Al3SbAs2 (I-4m2) by r²SCAN+rVV10 => C33 104.5 GPa, C44 49.87 GPa, Poisson's ratio (Voigt–Reuss–Hill average) 0.265, Vickers hardness (empirical model) 5.936 GPa, polycrystalline longitudinal sound velocity 5.593 km/s, polycrystalline shear wave velocity 3.161 km/s